Compound, Case, Method, Remark, Result
the aqueous cleavage of the Si-Si bond of SiH(SiH3)(OH)-SiH3 (a cluster model of silicon) by HF2⁻ with NH4⁺, "3 further explicit waters, etchant at 1 mol/L, its parts already together, associative path", ωB97M-V/C-PCM//B3LYP-D4, this method missed its lab check, "Gibbs energy of the reactant complex relative to the separated reactants (25 °C) 22.4 kJ/mol; Gibbs energy of the first transition state relative to the separated reactants (Si-F forms and 2 H transfers, 25 °C) 60.1 kJ/mol; Gibbs energy of the intermediate relative to the separated reactants (adduct, 25 °C) 37.8 kJ/mol; Gibbs energy of the second transition state relative to the separated reactants (Si-Si breaks and 3 H transfers, 25 °C) 77.7 kJ/mol; Gibbs energy of the product complex relative to the separated reactants (25 °C) -101.4 kJ/mol"
the aqueous cleavage of the Si-Ge bond of Si(GeH3)3-GeH3 (a cluster model of SiGe) by HF with H3O⁺, "3 further explicit waters, etchant at 1 mol/L, its parts already together, direct path with no adduct", r²SCAN-D4/SMD//B3LYP-D4, this method missed its lab check, "Gibbs energy of the reactant complex relative to the separated reactants (25 °C) 31.4 kJ/mol; Gibbs energy of the transition state relative to the separated reactants (Si-F forms, Si-Ge breaks and 3 H transfers, 25 °C) 150.8 kJ/mol; Gibbs energy of the product complex relative to the separated reactants (25 °C) -8.0 kJ/mol"
the aqueous oxidation of the Si-Si bond of Si(SiH3)F2-SiH3 (a cluster model of silicon) by HO2⁻, "1 further explicit water, etchant at 1 mol/L, multistep oxidation", ωB97M-V/SMD//B3LYP-D4, "this method missed its lab check; with so few waters the separated reactants lie too high, so the etchant seems too reactive", "Gibbs energy of the reactant complex relative to the separated reactants (25 °C) 17.7 kJ/mol; Gibbs energy of the first intermediate relative to the separated reactants (adduct, 25 °C) 5.6 kJ/mol; Gibbs energy of the second transition state relative to the separated reactants (Si-O forms and Si-O breaks, 25 °C) 9.2 kJ/mol; Gibbs energy of the second intermediate relative to the separated reactants (with the bond whole, 25 °C) -6.6 kJ/mol; Gibbs energy of the third transition state relative to the separated reactants (Si-O forms and Si-O breaks, 25 °C) 2.6 kJ/mol; Gibbs energy of the third intermediate relative to the separated reactants (adduct, 25 °C) -59.0 kJ/mol"
the aqueous cleavage of the Sn-O bond of Sn(OH)3-OSn(OH)2CH3 (a cluster model of a tin-oxo resist) by HCl, "3 further explicit waters, etchant at 1 mol/L, its parts already together, a path on which the metal first binds the new group", ωB97M-V/SMD//B3LYP-D4, "this method missed its lab check; includes the metal's uptake of water; the metal may hold too few waters; forms with a further bridge, which can be much lower, were left out", "Gibbs energy of the reactant complex relative to the separated reactants (25 °C) -75.6 kJ/mol; Gibbs energy of the first transition state relative to the separated reactants (Sn-Cl forms, 25 °C) -44.0 kJ/mol"
neutral Si–N hydrolysis of SiF3-N(SiH3)2 (Si3N4 cluster model) in water, "4 further explicit waters, in pure water, associative path", ωB97M-V/SMD//B3LYP-D4, this method missed its lab check, "Gibbs energy of the reactant complex relative to the separated reactants (25 °C) 26.7 kJ/mol; Gibbs energy of the first intermediate relative to the separated reactants (adduct, 25 °C) 5.9 kJ/mol; Gibbs energy of the second transition state relative to the separated reactants (H transfer, 25 °C) 7.9 kJ/mol; Gibbs energy of the second intermediate relative to the separated reactants (adduct, 25 °C) 5.5 kJ/mol; Gibbs energy of the third transition state relative to the separated reactants (H transfer, 25 °C) 31.8 kJ/mol; Gibbs energy of the third intermediate relative to the separated reactants (adduct, 25 °C) 5.7 kJ/mol"
"oxidation in aqueous solution of the Si-Si bond in SiH-Si at a corner atom of a ten-silicon-atom cage capped with H, mimicking a (111) face, by H2O2 together with NH3", "3 further explicit waters, etchant at 1 mol/L, its parts already together, multistep oxidation", ωB97M-V/SMD//B3LYP-D4, this method missed its lab check, "Gibbs energy of the reactant complex relative to the separated reactants (25 °C) 28.5 kJ/mol; Gibbs energy of the first transition state relative to the separated reactants (Si-O forms, 25 °C) 62.8 kJ/mol; Gibbs energy of the intermediate relative to the separated reactants (with the bond whole, 25 °C) 45.9 kJ/mol; Gibbs energy of the second transition state relative to the separated reactants (Si-O forms, Si-Si breaks and O-O breaks, 25 °C) 74.8 kJ/mol; Gibbs energy of the product complex relative to the separated reactants (25 °C) -428.2 kJ/mol"
"Si–Ge bond scission in aqueous SiH3-GeH3, a molecular model of SiGe, by H2O with the aid of H3PO4", "3 further explicit waters, etchant at 1 mol/L, direct path with no adduct", r²SCAN-D4/SMD//B3LYP-D4, this method missed its lab check, "Gibbs energy of the reactant complex relative to the separated reactants (25 °C) 29.5 kJ/mol; Gibbs energy of the first transition state relative to the separated reactants (Si-O forms, Si-Ge breaks and H transfer, 25 °C) 115.5 kJ/mol; Gibbs energy of the intermediate relative to the separated reactants (with the bond broken and a new group on the center, 25 °C) 97.6 kJ/mol; Gibbs energy of the product complex relative to the separated reactants (25 °C) -28.5 kJ/mol"
"solution-phase oxidation by HO2⁻ of the Si–Ge linkage in Si(GeH3)(OH)F–GeH3 (a cluster mimicking SiGe, with water as solvent)", "3 further explicit waters, etchant at 1 mol/L, multistep oxidation", PBE0-D3(BJ)/SMD//B3LYP-D4, this method missed its lab check, "Gibbs energy of the reactant complex relative to the separated reactants (25 °C) -26.8 kJ/mol; Gibbs energy of the first transition state relative to the separated reactants (Si-O forms and 2 H transfers, 25 °C) 17.9 kJ/mol; Gibbs energy of the first intermediate relative to the separated reactants (adduct, 25 °C) -20.8 kJ/mol; Gibbs energy of the second transition state relative to the separated reactants (Si-Ge breaks, 25 °C) -10.0 kJ/mol; Gibbs energy of the second intermediate relative to the separated reactants (with the bond broken and a new group on the center, 25 °C) -31.1 kJ/mol; Gibbs energy of the third transition state relative to the separated reactants (Ge-O forms, O-O breaks and H transfer, 25 °C) 9.3 kJ/mol"